r2SCAN meta-GGA gives hexagonal strontium palladium silicide (SrPdSi) [P6<sub>3</sub>/mmc] a lowest ω<sub>opt</sub>(Γ) (< 0 if imaginary) of 66.37 cm⁻¹.
DFT (PBEsol) predicts that tetragonal SrCuTeF [P4/nmm] (uniaxial [100] strain of -2.4%) has a lowest ω<sub>opt</sub>(Γ) (< 0 if imaginary) of 11.48 cm⁻¹, a mean clamped-ion dielectric constant of 6.908 and a n<sub>avg</sub> (long-wavelength limit, mean over directions) of 2.628.
r2SCAN meta-GGA predicts that tetragonal AuCu<sub>3</sub>Zn<sub>4</sub> intermetallic [P4/mmm] has a length of lattice vector a of 3.873 Å, a length of lattice vector c of 7.089 Å, a density of 10.14 g/cm³, a mean nearest-neighbor separation of 2.592 Å, a shortest Zn nearest-neighbour distance of 2.558 Å and a d<sub>max</sub> from Zn to its first coordination shell of 3.344 Å.
HSE12s gives ZrRh3B [Pm-3m] (remark: without LO-TO splitting) a maximum zone-center phonon frequency (no LO-TO splitting) of 545 cm⁻¹.
r2SCAN meta-GGA predicts that tetragonal AgSc<sub>2</sub>In intermetallic [P4/mmm] (keeping the MgSc<sub>2</sub>In lattice) has a lowest ω<sub>opt</sub>(Γ) (< 0 if imaginary) of 70.75 cm⁻¹.
r2SCAN meta-GGA predicts that monoclinic Zn<sub>2</sub>Mn<sub>2</sub>S<sub>3</sub>Te [Pm] has an E<sub>form</sub> of -0.76 eV per atom.
r2SCAN meta-GGA predicts that tetragonal Hf<sub>3</sub>NbCN<sub>2</sub> [I4mm] has a volume per atom of 13.2 Å3/atom.
SevenNet-0 (machine-learned potential) gives monoclinic Na<sub>2</sub>HOBr [P2<sub>1</sub>/m] a bulk elastic modulus of 22 GPa.
DFT-LDA gives InGaSTe2 [Cc] (-1.5% biaxial strain in the (001) plane, other dimensions held) an elastic strain energy of 3.340 meV atom⁻¹ and a ⟨σ<sub>∥</sub>⟩ (tension positive) of -1.290 GPa.
DFT-LDA predicts that rhombohedral GePTe<sub>3</sub> [R-3] has a calculated band gap of 0.00 eV.
r2SCAN meta-GGA predicts that tetragonal In<sub>4</sub>P<sub>2</sub>AsSb [P-4m2] (remark: doubtful: the gap is so narrow that the bands may be inverted) has a m<sub>e</sub>* of 0.02 mₑ.
r2SCAN meta-GGA predicts that rhombohedral AlBN<sub>2</sub> [R3m] (under +0.75% shear between [1-100] and [0001]) has a mean nearest-neighbor separation of 1.652 Å, a shortest N nearest-neighbour distance of 1.520 Å and a d<sub>max</sub> from N to its first coordination shell of 1.875 Å.
PET-OMat-S (machine-learned potential) gives tetragonal TiZr<sub>4</sub>Zn<sub>3</sub> intermetallic [P4/mmm] (remark: without LO-TO splitting) a maximum zone-center phonon frequency (no LO-TO splitting) of 224 cm⁻¹.
DFT-LDA gives trigonal ZrMo<sub>2</sub>SiC<sub>4</sub> [P3m1] (under biaxial strain of +0.5% in the (10-10) plane) a density of electronic states g(E) within roughly 0.2 eV on either side of the Fermi level of 0.345 states/eV per atom.
MACE-MPA-0 (machine-learned potential) gives monoclinic cesium lithium magnesium oxide (CsLiMgO<sub>2</sub>) [C2/m] a lowest ω<sub>opt</sub>(Γ) (< 0 if imaginary) of 34.49 cm⁻¹.
DFT (PBEsol) predicts that Cu2MnSiSe2Te2 [Fmm2] (remark: without LO-TO splitting) has a maximum zone-center phonon frequency (no LO-TO splitting) of 360 cm⁻¹.